Simulation summary

At the r²SCAN+rVV10 level, Ba2Sr4As3F2 (I4/mmm) shows a ⟨V_Bader⟩(Ba) of 31.6 Å³, a ⟨V_Bader⟩(Sr) of 19.4 Å³, a ⟨V_Bader⟩(As) of 46.6 Å³ and a ⟨V_Bader⟩(F) of 14.6 Å³.